Calculated properties

| Formula | Space group | System | Method | Remark | Result |
|---|---|---|---|---|---|
| Sr3CaO4 | Cmmm | carriers: electrons | PBEsol, with HSE06's band energies | - | μn from full matrix elements, maximum over axes 50 cm2/V·s; electron mobility weighted by the density-of-states effective mass to the power 3/2 29 cm2/V·s; electron momentum scattering time 15 fs; absolute value of the Seebeck coefficient S at n = 10¹⁸ cm⁻³ (n-type, same model) 430 μV/K; acoustic-mode share of the resistance to electron transport, to the nearest 5 percent 0.00 %; n-type density-of-states effective mass from HSE06 bands 0.73 m0 |
| Ag2Cu2TiS4 | I-42m | - | PBEsol, with HSE06's band energies | not converged | μn from full matrix elements, maximum over axes 52 cm2/V·s; hole transport relaxation time τh 36 fs; μh along c (tetragonal, trigonal or hexagonal) 77 cm2/V·s; full-matrix-element hole mobility along the axis where it is largest 77 cm2/V·s; weighted hole mobility μ(m*_DOS/me)^(3/2) 190 cm2/V·s; basal-plane hole mobility (tetragonal, trigonal or hexagonal crystal) 38 cm2/V·s |
| tetragonal As4GeSiZn2 | I-4 | carriers: electrons | PBEsol, with HSE06's band energies | - | μn from full matrix elements, maximum over axes 1900 cm2/V·s; ab-plane electron mobility μe for tetragonal, trigonal or hexagonal symmetry 1700 cm2/V·s; mobility of electrons along the unique axis c of a uniaxial crystal 1900 cm2/V·s; electron mobility weighted by the density-of-states effective mass to the power 3/2 330 cm2/V·s; electron momentum scattering time 210 fs; absolute value of the Seebeck coefficient S at n = 10¹⁸ cm⁻³ (n-type, same model) 300 μV/K |
| tetragonal Cd2S4Si | I-4 | carriers: both | PBEsol, with HSE06's band energies | - | μn from full matrix elements, maximum over axes 210 cm2/V·s; ab-plane electron mobility μe for tetragonal, trigonal or hexagonal symmetry 210 cm2/V·s; mobility of electrons along the unique axis c of a uniaxial crystal 160 cm2/V·s; electron mobility weighted by the density-of-states effective mass to the power 3/2 26 cm2/V·s; electron momentum scattering time 30 fs; absolute value of the Seebeck coefficient S at n = 10¹⁸ cm⁻³ (n-type, same model) 290 μV/K |
| CsSrBr3 | Pnma | carriers: electrons | PBEsol, with HSE06's band energies | - | μn from full matrix elements, maximum over axes 26 cm2/V·s; electron mobility weighted by the density-of-states effective mass to the power 3/2 5 cm2/V·s; electron momentum scattering time 5 fs; absolute value of the Seebeck coefficient S at n = 10¹⁸ cm⁻³ (n-type, same model) 370 μV/K; acoustic-mode share of the resistance to electron transport, to the nearest 5 percent 0.00 %; n-type density-of-states effective mass from HSE06 bands 0.35 m0 |
| orthorhombic Cd2SnO4 (dicadmium stannate) | Pbam | carriers: electrons | PBEsol, with HSE06's band energies | - | μn from full matrix elements, maximum over axes 410 cm2/V·s; electron mobility weighted by the density-of-states effective mass to the power 3/2 32 cm2/V·s; electron momentum scattering time 42 fs; absolute value of the Seebeck coefficient S at n = 10¹⁸ cm⁻³ (n-type, same model) 240 μV/K; acoustic-mode share of the resistance to electron transport, to the nearest 5 percent 0.00 %; n-type density-of-states effective mass from HSE06 bands 0.20 m0 |
| orthorhombic strontium zinc oxide SrZn2O3 | Pmn21 | carriers: electrons | PBEsol, with HSE06's band energies | - | μn from full matrix elements, maximum over axes 150 cm2/V·s; electron mobility weighted by the density-of-states effective mass to the power 3/2 23 cm2/V·s; electron momentum scattering time 24 fs; absolute value of the Seebeck coefficient S at n = 10¹⁸ cm⁻³ (n-type, same model) 300 μV/K; acoustic-mode share of the resistance to electron transport, to the nearest 5 percent 15 %; n-type density-of-states effective mass from HSE06 bands 0.32 m0 |
| BaPdS2 | Cmcm | carriers: electrons | PBEsol, with HSE06's band energies | - | μn from full matrix elements, maximum over axes 38 cm2/V·s; electron mobility weighted by the density-of-states effective mass to the power 3/2 11 cm2/V·s; electron momentum scattering time 8 fs; absolute value of the Seebeck coefficient S at n = 10¹⁸ cm⁻³ (n-type, same model) 410 μV/K; acoustic-mode share of the resistance to electron transport, to the nearest 5 percent 5 %; n-type density-of-states effective mass from HSE06 bands 0.55 m0 |